DFT results

formula	system	method	remark	result
gaseous Sn(tBu)(NMe2)3⁻	doublet, anion of: (tert-butyl)tris(dimethylamido)tin	ωB97X-D3(BJ)	-	highest Hirshfeld spin population on one dimethylamido ligand 0.24
gaseous Hf(NMe2)3(OiPr)⁻	doublet, anion of: tris(dimethylamido)(isopropoxo)hafnium	ωB97X-D3(BJ)	the ion is at best metastable	highest Hirshfeld spin population on one dimethylamido ligand 0.14; Hirshfeld spin population on the isopropoxo ligand 0.10